{"formula": "Mg4ReN4 (magnesium rhenium nitride)", "sg": "P-43m", "case": "-3% equibiaxial strain in (001)", "xc": "DFT-PBEsol", "density [g/cm³]": 5.247, "mean distance to the nearest neighbour [Å]": 2.041, "shortest distance from Mg to its first shell of neighbours [Å]": 2.075, "longest distance from Mg to its first shell of neighbours [Å]": 2.459, "strain normal to the (001) plane [%]": 2.078}
{"formula": "TaVMoO8 (tantalum vanadium molybdenum oxide)", "sg": "Cm", "case": "-4.5% (100) biaxial strain, out-of-plane dimension fixed", "xc": "DFT-PBEsol", "mean electron mass [m_e]": 1.04}